When Sr2CaO3 (space group P-3m1) is calculated with DFT-r2SCAN, the softest optical mode frequency at q = 0 (negative if unstable) is 101.0 cm-1, the mean phonon thermal conductivity κ_ph at a temperature of 300 K is 8.297 W/m-K, the κ_L perpendicular to c at 300 K is 8.360 W/m-K, the c-axis κ_lat at 300 K is 8.170 W/m-K and the isotopically pure lattice thermal conductivity κ_pure at 300 K, averaged over x, y and z is 8.331 W/m-K.
When SrIrCoB2 (space group I-4m2) is calculated with DFT-r2SCAN (remark: without LO-TO splitting), the highest optical phonon frequency at Γ is 674 cm-1.
When Al5Si (space group Cmmm) is calculated with DFT-PBEsol, the formation energy per atom is 0.04 eV per atom.
When Sc2IrCu (space group Fm-3m) ((110) biaxial strain, ε = +1.6%) is calculated with DFT-r2SCAN, the softest optical mode frequency at q = 0 (negative if unstable) is 92.10 cm-1.
We ran DFT-HSE06 on RbCa2Cl5 (space group Immm) and found that its cell length a is 4.275 Å, its lattice parameter b is 7.020 Å, its lattice constant c is 14.78 Å, its mass density is 2.568 g/cc, its average nearest-neighbor distance is 2.869 Å and its d_min(Ca–first shell) is 2.712 Å.
We ran DFT-PBEsol on delta-titanium mononitride ((111) biaxial strain, ε = +2%) (remark: without LO-TO splitting) and found that its highest optical phonon frequency at Γ is 513 cm-1.
When ScAlN2 (space group P4/mmm) ((001) biaxial strain, ε = +1.6%) is calculated with DFT-PBEsol, the softest optical mode frequency at q = 0 (negative if unstable) is 116.7 cm-1.
We ran DFT-PBEsol on Rb2CaThO4 (space group P2/m) (+3.6% biaxial (010) strain at constant perpendicular cell length) and found that its strain energy is 21.31 meV atom⁻¹ and its average in-plane normal stress (+ tensile, − compressive) is 4.809 GPa.